First-principles data

[r2SCAN on HSE06 geometries] c-Si, complex of platinum at a substitutional site and lithium at an interstitial site, 0 charge state, S = 1/2, symmetry close to C1 (remark: the ground state is unsure): integrated spin density summed over all Li sites = 0.01 electrons, integrated spin density summed over all Pt sites = 0.22 electrons, integrated spin density summed over all Si sites = 0.77 electrons